DFT results

PBE gives a (001) film of Cu2Sb (≈12 Å thick, Sb → Ge substitution at the outermost Sb sites) a mean nearest-neighbour distance of 2.562 Å, a thickness d from the bottommost to the topmost atom of 9.483 Å and a nearest-neighbour distance from a substitution site to the rest of the slab of 2.603 Å.

PBE gives a (11-20)-oriented trigonal InAl2P3 surface [P3m1, #156] (film thickness 6.0 Å) a mean nearest-neighbour distance of 2.388 Å, a film thickness (nucleus to nucleus) of 4.700 Å and a minimum nearest-neighbour distance of 2.332 Å.